In6Al2N5P3 in P1, Co substituting for Al (next to 1 N), 1 in 4 by r2SCAN → ΔE_sub 2.44 eV
TlP5 in Pmc21, Si substituting for P (site 4 of 8), 1 in 20 by TPSS (remark: doubtful: it includes the strain energy of another functional's geometry) → ΔE_sub 1.11 eV
SnGe11 in Cm, In_{Sn} center, 1 out of 4 by PBEsol → ΔE_sub 0.40 eV
Zn3Al in I4/mmm, Ge_{Al} center, 1 out of 8 by SevenNet-l3i5 (machine-learned potential) → ΔE_sub 0.45 eV
Ca2SnO4 in Pbam, Mn_{Sn} center, 1 out of 8 by r2SCAN+rVV10 → ΔE_sub -0.01 eV
Sn3Pt2S10 in C2/m, Cl substituting for S (site 1 of 5), 1 in 30 by HSE06+D3(BJ) (remark: doubtful: it includes the strain energy of another functional's geometry) → ΔE_sub 0.53 eV
Pb7S4Se3 in Cm, Sb substituting for Pb (site 7 of 7), 1 in 21 by HSE06 (remark: doubtful: it includes the strain energy of another functional's geometry) → ΔE_sub 1.58 eV
CaTi2O4 in Cmcm, Cd_{Ti} center, 1 out of 12 by PBEsol → ΔE_sub 4.32 eV
SrLaAg10 in Pmmm, Zn_{Ag} center (site 2 of 5), 1 out of 20 by PET-OMAD-S (machine-learned potential) → ΔE_sub -0.18 eV
InAl5PAs5 in P3m1, Sn_{In} center, 1 out of 4 by MACE-MPA-0 (machine-learned potential) → ΔE_sub 0.38 eV
AgCuZnSnTe4 in I-4, Au substituting for Zn, 1 in 5 by PBEsol → ΔE_sub 0.78 eV
CsCl-type CoGa, Pd_{Co} center, 1 out of 16 by r2SCAN (remark: doubtful: the cells may be in different spin or electronic states, so their differences needn't come from the stated change) → ΔE_sub -0.87 eV
FeRh4Si2 in R-3m, Ni_{Fe} center, 1 out of 4 by HSE06 (remark: doubtful: it includes the strain energy of another functional's geometry) → ΔE_sub 0.39 eV
L12 TaCo3 in Pm-3m, Ca substituting for Ta, 1 in 8 by PBEsol → ΔE_sub 3.66 eV
HfGe2Si3N8 in R-3m, Al_{Si} center, 1 out of 6 by HSE06 (remark: doubtful: it includes the strain energy of another functional's geometry) → ΔE_sub 1.21 eV
Y6In2N in Fm-3m, Tl_{In} center, 1 out of 8 by PET-OMat-S (machine-learned potential) → ΔE_sub 0.29 eV